Computed values

Q: What does r2SCAN meta-GGA give for the yttrium cobalt oxide Y<sub>6</sub>CoO<sub>12</sub> (R-3) (in the Sc<sub>6</sub>CoO<sub>12</sub> lattice)?
A: The net magnetization is 0.2 μ_B/atom.